Computed values

compound	symmetry	system	functional	result
ZrGeSi	Cmcm	-	r2SCAN, at 300 K with vibrations	volume at 300 K with vibrations by r2SCAN 17.69 Å³ per atom
Al2Se3	Cc	-	HSE06	magnetic moment 0.00 μB/atom
HfTiN2	R-3m	-	r2SCAN	bulk modulus 274 GPa
cubic barium cerium oxide	-	(110) surface	r2SCAN	surface energy 0.73 J/m2
Mg3NiO4	Pm-3m	-	r2SCAN+DMFT at 600 K with no U on the anions	photon energy at which an insulator's absorption reaches 5 per μm by DMFT 4.7 eV; solar absorptance of a 200 nm film by DMFT 0.1 %; absorption coefficient at 633 nm by DMFT 0.0 per μm; reflectance at 633 nm by DMFT 9 %; gap of the paramagnet in DMFT's optics 3.5 eV
Ti2WPd	#123	(001) surface	r2SCAN	surface energy 1.89 J/m2
Sc2CoGa8	#123	(112) surface, no spin	r2SCAN	work function 4.20 eV
RaSiO3	#221	-	r2SCAN	magnetic moment 0.00 μB/atom